Computed values

GeSn (Sn content 12.5%)/SiGe (Ge content 90.625%), strained to Ge (001) | HSE06 + SOC | conduction band offset ΔE$_{c}$ (positive if lower in Ge$_{0.875}$Sn$_{0.125}$) 0.0803 eV | valence band offset ΔE$_{v}$ (positive if lower in Si$_{0.09375}$Ge$_{0.90625}$) 0.313 eV | computed E$_{g}$(Si$_{0.09375}$Ge$_{0.90625}$) 0.776 eV
In$_{0.75}$Ga$_{0.25}$As$_{0.9375}$Sb$_{0.0625}$/GaAsSb (Sb content 18.75%), strained to InP (001) | HSE06 + SOC | conduction band offset ΔE$_{c}$ (positive if lower in In$_{0.75}$Ga$_{0.25}$As$_{0.9375}$Sb$_{0.0625}$) 0.350 eV | valence band offset ΔE$_{v}$ (positive if lower in GaAs$_{0.8125}$Sb$_{0.1875}$) -0.101 eV | computed E$_{g}$(In$_{0.75}$Ga$_{0.25}$As$_{0.9375}$Sb$_{0.0625}$) 0.342 eV | computed E$_{g}$(GaAs$_{0.8125}$Sb$_{0.1875}$) 0.590 eV
GaSb/In$_{0.8125}$Ga$_{0.1875}$As$_{0.0625}$Sb$_{0.9375}$, strained to In$_{0.3125}$Ga$_{0.6875}$Sb (001) | HSE06 + SOC | conduction band offset ΔE$_{c}$ (positive if lower in GaSb) -0.165 eV | valence band offset ΔE$_{v}$ (positive if lower in In$_{0.8125}$Ga$_{0.1875}$As$_{0.0625}$Sb$_{0.9375}$) -0.0268 eV | computed E$_{g}$(GaSb) 0.296 eV | computed E$_{g}$(In$_{0.8125}$Ga$_{0.1875}$As$_{0.0625}$Sb$_{0.9375}$) 0.105 eV
AlAsSb (Sb content 43.75%)/AlAs, strained to AlAs$_{0.8125}$Sb$_{0.1875}$ (001) | HSE06 + SOC | conduction band offset ΔE$_{c}$ (positive if lower in AlAs$_{0.5625}$Sb$_{0.4375}$) -0.120 eV | valence band offset ΔE$_{v}$ (positive if lower in AlAs) 0.573 eV | computed E$_{g}$(AlAs$_{0.5625}$Sb$_{0.4375}$) 1.39 eV | computed E$_{g}$(AlAs) 1.84 eV
Al0.9375Ga0.0625As/In0.25Ga0.75As0.75P0.25 on GaAs(001) | HSE06 + SOC | conduction band offset ΔE$_{c}$ (positive if lower in Al$_{0.9375}$Ga$_{0.0625}$As) -0.214 eV | valence band offset ΔE$_{v}$ (positive if lower in In$_{0.25}$Ga$_{0.75}$As$_{0.75}$P$_{0.25}$) -0.526 eV | computed E$_{g}$(Al$_{0.9375}$Ga$_{0.0625}$As) 1.97 eV | computed E$_{g}$(In$_{0.25}$Ga$_{0.75}$As$_{0.75}$P$_{0.25}$) 1.23 eV
Si/SiGe (Ge content 96.875%), strained to Si$_{0.25}$Ge$_{0.75}$ (001) | HSE06 + SOC | conduction band offset ΔE$_{c}$ (positive if lower in Si) 0.733 eV | valence band offset ΔE$_{v}$ (positive if lower in Si$_{0.03125}$Ge$_{0.96875}$) -0.621 eV | computed E$_{g}$(Si) 0.627 eV | computed E$_{g}$(Si$_{0.03125}$Ge$_{0.96875}$) 0.739 eV
In$_{0.625}$Al$_{0.125}$Ga$_{0.25}$As/In$_{0.6875}$Al$_{0.125}$Ga$_{0.1875}$As$_{0.1875}$P$_{0.8125}$, strained to InP (001) | HSE06 + SOC | conduction band offset ΔE$_{c}$ (positive if lower in In$_{0.625}$Al$_{0.125}$Ga$_{0.25}$As) 0.344 eV | valence band offset ΔE$_{v}$ (positive if lower in In$_{0.6875}$Al$_{0.125}$Ga$_{0.1875}$As$_{0.1875}$P$_{0.8125}$) 0.320 eV | computed E$_{g}$(In$_{0.625}$Al$_{0.125}$Ga$_{0.25}$As) 0.730 eV | computed E$_{g}$(In$_{0.6875}$Al$_{0.125}$Ga$_{0.1875}$As$_{0.1875}$P$_{0.8125}$) 1.39 eV
MgZnO (Mg content 31.25%)/Mg$_{0.25}$Cd$_{0.125}$Zn$_{0.625}$O, strained to GaN (0001) | HSE06 + SOC | conduction band offset ΔE$_{c}$ (positive if lower in Mg$_{0.3125}$Zn$_{0.6875}$O) -0.435 eV | computed E$_{g}$(Mg$_{0.3125}$Zn$_{0.6875}$O) 3.14 eV | computed E$_{g}$(Mg$_{0.25}$Cd$_{0.125}$Zn$_{0.625}$O) 2.66 eV
In$_{0.375}$Ga$_{0.625}$As$_{0.25}$Sb$_{0.75}$/AlGaSb (Al content 18.75%), strained to AlSb (001) | HSE06 + SOC | conduction band offset ΔE$_{c}$ (positive if lower in In$_{0.375}$Ga$_{0.625}$As$_{0.25}$Sb$_{0.75}$) 0.452 eV | valence band offset ΔE$_{v}$ (positive if lower in Al$_{0.1875}$Ga$_{0.8125}$Sb) -0.000387 eV | computed E$_{g}$(In$_{0.375}$Ga$_{0.625}$As$_{0.25}$Sb$_{0.75}$) 0.240 eV | computed E$_{g}$(Al$_{0.1875}$Ga$_{0.8125}$Sb) 0.691 eV
Ba$_{0.5}$Ca$_{0.5}$HfO$_{3}$/LaScO$_{3}$, strained to LaScO$_{3}$ (001) | a dielectric-dependent hybrid + SOC (remark: this method failed a lab check: barrier for electrons) | conduction band offset ΔE$_{c}$ (positive if lower in Ba$_{0.5}$Ca$_{0.5}$HfO$_{3}$) 0.673 eV
GaAs/In$_{0.5}$Al$_{0.5}$As$_{0.5625}$P$_{0.4375}$, strained to In$_{0.5}$Al$_{0.5}$As$_{0.5625}$P$_{0.4375}$ (001) | HSE06 + SOC | conduction band offset ΔE$_{c}$ (positive if lower in GaAs) 0.421 eV | valence band offset ΔE$_{v}$ (positive if lower in In$_{0.5}$Al$_{0.5}$As$_{0.5625}$P$_{0.4375}$) 0.530 eV | computed E$_{g}$(GaAs) 0.951 eV | computed E$_{g}$(In$_{0.5}$Al$_{0.5}$As$_{0.5625}$P$_{0.4375}$) 1.90 eV
AlAsSb (Sb content 25%)/GaAs$_{0.3125}$P$_{0.375}$Sb$_{0.3125}$, strained to AlAs$_{0.75}$Sb$_{0.25}$ (001) | HSE06 + SOC | conduction band offset ΔE$_{c}$ (positive if lower in AlAs$_{0.75}$Sb$_{0.25}$) -0.0296 eV | valence band offset ΔE$_{v}$ (positive if lower in GaAs$_{0.3125}$P$_{0.375}$Sb$_{0.3125}$) -0.468 eV | computed E$_{g}$(AlAs$_{0.75}$Sb$_{0.25}$) 1.62 eV | computed E$_{g}$(GaAs$_{0.3125}$P$_{0.375}$Sb$_{0.3125}$) 1.12 eV
GaAsSb (Sb content 18.75%)/Al$_{0.25}$Ga$_{0.75}$As$_{0.5625}$Sb$_{0.4375}$, strained to GaAs (001) | HSE06 + SOC | conduction band offset ΔE$_{c}$ (positive if lower in GaAs$_{0.8125}$Sb$_{0.1875}$) 0.309 eV | valence band offset ΔE$_{v}$ (positive if lower in Al$_{0.25}$Ga$_{0.75}$As$_{0.5625}$Sb$_{0.4375}$) -0.172 eV | computed E$_{g}$(GaAs$_{0.8125}$Sb$_{0.1875}$) 0.989 eV | computed E$_{g}$(Al$_{0.25}$Ga$_{0.75}$As$_{0.5625}$Sb$_{0.4375}$) 1.13 eV
In0.3125Al0.6875N/Al0.3125Ga0.6875N on GaN(0001) | HSE06 + SOC | conduction band offset ΔE$_{c}$ (positive if lower in In$_{0.3125}$Al$_{0.6875}$N) 0.575 eV | computed E$_{g}$(Al$_{0.3125}$Ga$_{0.6875}$N) 3.80 eV
In$_{0.25}$Al$_{0.25}$Ga$_{0.5}$As/GaAs, strained to GaAs (001) | HSE06 + SOC | conduction band offset ΔE$_{c}$ (positive if lower in In$_{0.25}$Al$_{0.25}$Ga$_{0.5}$As) -0.0379 eV | valence band offset ΔE$_{v}$ (positive if lower in GaAs) -0.0398 eV | computed E$_{g}$(In$_{0.25}$Al$_{0.25}$Ga$_{0.5}$As) 1.38 eV | computed E$_{g}$(GaAs) 1.30 eV
MgSeTe (Te content 18.75%)/ZnTe, strained to ZnTe (001) | HSE06 + SOC | conduction band offset ΔE$_{c}$ (positive if lower in MgSe$_{0.8125}$Te$_{0.1875}$) 0.268 eV | valence band offset ΔE$_{v}$ (positive if lower in ZnTe) -1.26 eV | computed E$_{g}$(MgSe$_{0.8125}$Te$_{0.1875}$) 2.98 eV | computed E$_{g}$(ZnTe) 1.99 eV
In$_{0.625}$Ga$_{0.375}$As$_{0.9375}$Sb$_{0.0625}$/InGaAs (In content 62.5%), strained to InP (110) | HSE06 + SOC | conduction band offset ΔE$_{c}$ (positive if lower in In$_{0.625}$Ga$_{0.375}$As$_{0.9375}$Sb$_{0.0625}$) -0.0170 eV | valence band offset ΔE$_{v}$ (positive if lower in In$_{0.625}$Ga$_{0.375}$As) 0.107 eV | computed E$_{g}$(In$_{0.625}$Ga$_{0.375}$As$_{0.9375}$Sb$_{0.0625}$) 0.463 eV | computed E$_{g}$(In$_{0.625}$Ga$_{0.375}$As) 0.553 eV
AlGaAs (Al content 12.5%)/GaAs, strained to GaAs (001) | HSE06 + SOC | conduction band offset ΔE$_{c}$ (positive if lower in Al$_{0.125}$Ga$_{0.875}$As) -0.0616 eV | valence band offset ΔE$_{v}$ (positive if lower in GaAs) -0.0732 eV | computed E$_{g}$(Al$_{0.125}$Ga$_{0.875}$As) 1.44 eV | computed E$_{g}$(GaAs) 1.30 eV
Si0.375Ge0.625/Si0.5625Ge0.4375 on Si(001) | HSE06 + SOC | conduction band offset ΔE$_{c}$ (positive if lower in Si$_{0.375}$Ge$_{0.625}$) -0.0773 eV | valence band offset ΔE$_{v}$ (positive if lower in Si$_{0.5625}$Ge$_{0.4375}$) 0.201 eV | computed E$_{g}$(Si$_{0.375}$Ge$_{0.625}$) 0.693 eV | computed E$_{g}$(Si$_{0.5625}$Ge$_{0.4375}$) 0.816 eV
GaAs0.9375Sb0.0625/AlAs on AlAs(001) | HSE06 + SOC | conduction band offset ΔE$_{c}$ (positive if lower in GaAs$_{0.9375}$Sb$_{0.0625}$) 0.179 eV | valence band offset ΔE$_{v}$ (positive if lower in AlAs) 0.696 eV | computed E$_{g}$(GaAs$_{0.9375}$Sb$_{0.0625}$) 1.12 eV | computed E$_{g}$(AlAs) 1.99 eV
YInO$_{3}$/SrZrO$_{3}$, strained to BiScO$_{3}$ (001) | a dielectric-dependent hybrid + SOC (remark: this method failed a lab check: barrier for electrons) | conduction band offset ΔE$_{c}$ (positive if lower in YInO$_{3}$) 0.394 eV
In0.8125Al0.1875Sb/In0.5Al0.5As0.125Sb0.875 on In0.5Al0.5Sb(001) | HSE06 + SOC | conduction band offset ΔE$_{c}$ (positive if lower in In$_{0.8125}$Al$_{0.1875}$Sb) 0.176 eV | valence band offset ΔE$_{v}$ (positive if lower in In$_{0.5}$Al$_{0.5}$As$_{0.125}$Sb$_{0.875}$) 0.209 eV | computed E$_{g}$(In$_{0.8125}$Al$_{0.1875}$Sb) 0.455 eV | computed E$_{g}$(In$_{0.5}$Al$_{0.5}$As$_{0.125}$Sb$_{0.875}$) 0.840 eV
In$_{0.75}$Ga$_{0.25}$As$_{0.0625}$P$_{0.9375}$/InGaAs (In content 62.5%), strained to InP (001) | HSE06 + SOC | conduction band offset ΔE$_{c}$ (positive if lower in In$_{0.75}$Ga$_{0.25}$As$_{0.0625}$P$_{0.9375}$) -0.397 eV | valence band offset ΔE$_{v}$ (positive if lower in In$_{0.625}$Ga$_{0.375}$As) -0.357 eV | computed E$_{g}$(In$_{0.75}$Ga$_{0.25}$As$_{0.0625}$P$_{0.9375}$) 1.29 eV | computed E$_{g}$(In$_{0.625}$Ga$_{0.375}$As) 0.536 eV
BaSnO3/SrZrO3 on Ba0.5Pb0.5SnO3(001) | a dielectric-dependent hybrid + SOC (remark: this method failed a lab check: barrier for electrons) | conduction band offset ΔE$_{c}$ (positive if lower in BaSnO$_{3}$) 2.78 eV
InAlP (In content 81.25%)/GaPSb (Sb content 43.75%), strained to Al$_{0.0625}$Ga$_{0.9375}$As (001) | HSE06 + SOC | conduction band offset ΔE$_{c}$ (positive if lower in In$_{0.8125}$Al$_{0.1875}$P) 0.265 eV | valence band offset ΔE$_{v}$ (positive if lower in GaP$_{0.5625}$Sb$_{0.4375}$) -0.792 eV | computed E$_{g}$(In$_{0.8125}$Al$_{0.1875}$P) 1.87 eV | computed E$_{g}$(GaP$_{0.5625}$Sb$_{0.4375}$) 1.35 eV
YScO$_{3}$/PbZr$_{0.25}$Ti$_{0.75}$O$_{3}$, strained to BiScO$_{3}$ (001) | a dielectric-dependent hybrid + SOC (remark: this method failed a lab check: barrier for electrons) | conduction band offset ΔE$_{c}$ (positive if lower in YScO$_{3}$) -3.01 eV
In$_{0.0625}$Al$_{0.4375}$Ga$_{0.5}$N/AlGaN (Al content 93.75%), strained to AlN (0001) | HSE06 + SOC | conduction band offset ΔE$_{c}$ (positive if lower in In$_{0.0625}$Al$_{0.4375}$Ga$_{0.5}$N) 0.992 eV | computed E$_{g}$(In$_{0.0625}$Al$_{0.4375}$Ga$_{0.5}$N) 3.94 eV | computed E$_{g}$(Al$_{0.9375}$Ga$_{0.0625}$N) 5.47 eV
InGaAs (In content 43.75%)/In$_{0.4375}$Al$_{0.125}$Ga$_{0.4375}$As, strained to GaAs (001) | HSE06 + SOC | conduction band offset ΔE$_{c}$ (positive if lower in In$_{0.4375}$Ga$_{0.5625}$As) 0.156 eV | valence band offset ΔE$_{v}$ (positive if lower in In$_{0.4375}$Al$_{0.125}$Ga$_{0.4375}$As) 0.0613 eV | computed E$_{g}$(In$_{0.4375}$Ga$_{0.5625}$As) 0.784 eV | computed E$_{g}$(In$_{0.4375}$Al$_{0.125}$Ga$_{0.4375}$As) 1.00 eV
ZnS/AlPSb (Sb content 6.25%), strained to ZnS (110) | HSE06 + SOC (remark: this method failed a lab check: barrier for electrons) | conduction band offset ΔE$_{c}$ (positive if lower in ZnS) -0.661 eV
BaZrO$_{3}$/SrZr$_{0.75}$Ge$_{0.25}$O$_{3}$, strained to LaInO$_{3}$ (001) | a dielectric-dependent hybrid + SOC (remark: this method failed a lab check: barrier for electrons) | conduction band offset ΔE$_{c}$ (positive if lower in BaZrO$_{3}$) 0.780 eV
SiGe (Ge content 71.875%)/SiGe (Ge content 46.875%), strained to Si (110) | HSE06 + SOC | conduction band offset ΔE$_{c}$ (positive if lower in Si$_{0.28125}$Ge$_{0.71875}$) -0.0165 eV | valence band offset ΔE$_{v}$ (positive if lower in Si$_{0.53125}$Ge$_{0.46875}$) 0.268 eV | computed E$_{g}$(Si$_{0.28125}$Ge$_{0.71875}$) 0.469 eV | computed E$_{g}$(Si$_{0.53125}$Ge$_{0.46875}$) 0.720 eV
β-AlGaO$_{3}$/β-Al$_{0.5}$In$_{0.25}$Ga$_{1.25}$O$_{3}$, strained to β-Ga$_{2}$O$_{3}$ (010) | a dielectric-dependent hybrid + SOC | conduction band offset ΔE$_{c}$ (positive if lower in β-AlGaO$_{3}$) -0.854 eV | computed E$_{g}$(β-AlGaO$_{3}$) 6.12 eV | computed E$_{g}$(β-Al$_{0.5}$In$_{0.25}$Ga$_{1.25}$O$_{3}$) 5.17 eV